Crystal & System & Functional & Remark & ΔE_B(Si 2p) referenced to the average line position inside the silicon [eV] & Initial-state ΔBE(Si 2p) vs. mean line in the Si interior [eV] & Electronic relaxation contribution to the Si 2p BE shift from the average over interior atoms of the silicon layer [eV] \\
\hline
SiO2 on Si(110) (model 2) & Si atom (bonded to 4 O at 1.60 to 1.63 Å; 4.6 Å into the amorphous SiO2 from the interface) in a stack & PBEsol ΔSCF on HSE06 geometries & atoms' shifts narrowly missed their lab check; one small model of the interface; the frozen core made Si's shifts 12% too large in test molecules; includes this model's interface dipole & 3.57 & 1.23 & 2.34 \\